{"compound": "HfFeIn5", "space_group": "Pmmm", "system": "neutral antisite Hf on the Fe sublattice, 28-atom supercell, referenced to the pure elements", "method": "r²SCAN+rVV10", "remark": "doubtful: it includes the strain energy of another functional's geometry", "defect formation energy [eV]": 0.37}
{"compound": "Ag3Cu4", "space_group": "R3", "system": "neutral Ag vacancy, 28-atom cell, Ag-rich", "method": "HSE06", "remark": "doubtful: it includes the strain energy of another functional's geometry", "defect formation energy [eV]": 0.63}
{"compound": "La3Pt3Ge", "space_group": "P-1", "system": "neutral La vacancy (15-fold site), 28-atom supercell, referenced to the pure elements", "method": "r²SCAN", "defect formation energy [eV]": 3.68}
{"compound": "ZrV4W", "space_group": "F-43m", "system": "neutral antisite Zr on the W sublattice, 24-atom supercell, referenced to the pure elements", "method": "vdW-DF", "remark": "doubtful: it includes the strain energy of another functional's geometry", "defect formation energy [eV]": 0.74}
{"compound": "ordered Hg0.5Zn0.5Se0.5Te0.5", "space_group": "Pm", "system": "neutral Te vacancy (next to 3 Hg and 1 Zn), 24-atom supercell, referenced to the pure elements", "method": "LDA", "remark": "doubtful: it includes the strain energy of another functional's geometry", "defect formation energy [eV]": 3.11}
{"compound": "ordered Cd0.8Zn0.2S0.2Te0.8", "space_group": "Cm", "system": "neutral Te vacancy (site 2 of 4), 30-atom supercell, referenced to the pure elements", "method": "vdW-DF-cx", "remark": "doubtful: it includes the strain energy of another functional's geometry", "defect formation energy [eV]": 2.44}
{"compound": "Zr4C3Si", "space_group": "P63/mmc", "system": "neutral H at an interstitial site, 64-atom supercell, referenced to the pure elements", "method": "r²SCAN-L", "remark": "doubtful: it includes the strain energy of another functional's geometry", "defect formation energy [eV]": 0.22}
{"compound": "RbKAuP", "space_group": "Ama2", "system": "neutral H at an interstitial site, 32-atom supercell, referenced to the pure elements", "method": "SCAN", "remark": "doubtful: it includes the strain energy of another functional's geometry", "defect formation energy [eV]": 1.00}
{"compound": "In5Sn2Bi4", "space_group": "P2/m", "system": "neutral Sn vacancy, 33-atom cell, from the pure elements", "method": "PBEsol", "defect formation energy [eV]": 0.28}
{"compound": "ordered Cd0.25Zn0.75S0.75Te0.25", "space_group": "R3m", "system": "neutral antisite Cd on the Zn sublattice, 32-atom supercell, referenced to the pure elements", "method": "LDA", "remark": "doubtful: it includes the strain energy of another functional's geometry", "defect formation energy [eV]": 0.17}
{"compound": "Ni5As2", "space_group": "C2/c", "system": "neutral Ni vacancy (13-fold site), 28-atom host supercell, Ni-rich regime", "method": "mBEEF", "remark": "doubtful: it includes the strain energy of another functional's geometry", "defect formation energy [eV]": 0.52}
{"compound": "In3Al3PAs5", "space_group": "P1", "system": "neutral As-on-In antisite (site 2 of 3), 36-atom cell, from the pure elements", "method": "SevenNet-l3i5+D3(BJ) (machine-learned potential)", "defect formation energy [eV]": 1.23}
{"compound": "Mg2Ir3Zn3", "space_group": "Amm2", "system": "neutral Ir vacancy (site 1 of 2), 24-atom cell, from the pure elements", "method": "r²SCAN", "defect formation energy [eV]": 1.03}
{"compound": "Sr3TiRuO7", "space_group": "I4mm", "system": "neutral Sr vacancy (site 1 of 3), 48-atom supercell, referenced to the pure elements", "method": "SevenNet-0 (machine-learned potential)", "defect formation energy [eV]": 4.99}
{"compound": "Sn3Ge8Si", "space_group": "Cm", "system": "neutral Sn self-interstitial, 36-atom supercell, referenced to the pure elements", "method": "r²SCAN+D3(BJ)", "remark": "doubtful", "defect formation energy [eV]": 3.05}
{"compound": "Hf3InN", "space_group": "Cmcm", "system": "neutral Hf vacancy (14-fold site), 30-atom supercell, referenced to the pure elements", "method": "PBEsol", "defect formation energy [eV]": 2.82}
{"compound": "Bi4Sb2Se3Te6", "space_group": "P3m1", "system": "neutral Bi vacancy (site 1 of 4), 45-atom cell, from the pure elements", "method": "r²SCAN", "remark": "doubtful: it includes the strain energy of another functional's geometry", "defect formation energy [eV]": 2.79}
{"compound": "ZrCoNiZn", "space_group": "F-43m", "system": "neutral Co-on-Ni antisite, 32-atom cell, from the pure elements", "method": "PBEsol", "remark": "doubtful", "defect formation energy [eV]": 0.05}
{"compound": "Nb5GaSb2", "space_group": "C2/c", "system": "neutral Sb-on-Ga antisite, 32-atom cell, from the pure elements", "method": "r²SCAN", "defect formation energy [eV]": 1.03}
{"compound": "Sc3ZrSn2", "space_group": "P-4m2", "system": "neutral antisite Sc on the Zr sublattice, 24-atom supercell, referenced to the pure elements", "method": "TM", "remark": "doubtful: it includes the strain energy of another functional's geometry", "defect formation energy [eV]": -0.16}
{"compound": "ordered Zr0.5Ti0.5I2", "system": "neutral I vacancy (site 2 of 4) in a sheet, 36-atom supercell, referenced to the pure elements", "method": "PBEsol", "defect formation energy [eV]": 3.27}
{"compound": "Fr2KRuF6", "space_group": "Fm-3m", "system": "neutral Fr vacancy, 30-atom supercell, referenced to the pure elements", "method": "r²SCAN", "remark": "doubtful: the run may have ended in a false, metastable or unconverged electronic or spin state", "defect formation energy [eV]": 3.44}
{"compound": "Hf3Ta4NbC8", "space_group": "Cm", "system": "neutral Hf vacancy (site 3 of 3), 48-atom supercell, referenced to the pure elements", "method": "r²SCAN", "defect formation energy [eV]": 6.16}
{"compound": "Al6BP7", "space_group": "R3m", "system": "neutral P vacancy (site 4 of 7), 56-atom cell, from the pure elements", "method": "MACE-MPA-0+D3(BJ) (machine-learned potential)", "defect formation energy [eV]": 3.17}
{"compound": "Ca3Sn", "space_group": "P63/m", "system": "neutral Ca self-interstitial, 24-atom host supercell, Ca-rich regime", "method": "PET-MAD-S 1.6 (machine-learned potential)", "defect formation energy [eV]": 2.89}
{"compound": "Ni2AuIn", "space_group": "P4/mmm", "system": "neutral antisite In on the Au sublattice, 32-atom supercell, referenced to the pure elements", "method": "MACE-MPA-0 (machine-learned potential)", "defect formation energy [eV]": 0.04}
{"compound": "ordered InSe0.75S0.25", "space_group": "P3m1", "system": "neutral In vacancy (site 4 of 4), 32-atom supercell, referenced to the pure elements", "method": "rev-vdW-DF2", "defect formation energy [eV]": 2.63}
{"compound": "In8P4As3Sb", "space_group": "P3m1", "system": "neutral P vacancy (site 3 of 4), 48-atom cell, from the pure elements", "method": "r²SCAN", "defect formation energy [eV]": 2.74}
{"compound": "Ti3Nb2Al2C3", "space_group": "R-3m", "system": "neutral Nb vacancy, 40-atom supercell, referenced to the pure elements", "method": "PBEsol", "defect formation energy [eV]": 4.95}
{"compound": "Ba3AuGa", "space_group": "Fmmm", "system": "neutral Ba vacancy (4-fold site), 30-atom cell, from the pure elements", "method": "PET-OMAD-S (machine-learned potential)", "defect formation energy [eV]": 1.15}
{"compound": "BaPt4In", "space_group": "F-43m", "system": "neutral He at an interstitial site, 24-atom supercell, referenced to the pure elements", "method": "PBEsol", "defect formation energy [eV]": 2.49}
{"compound": "La2NiZnO6", "space_group": "C2/m", "system": "neutral Ni vacancy, 40-atom supercell, referenced to the pure elements", "method": "r²SCAN", "defect formation energy [eV]": 7.50}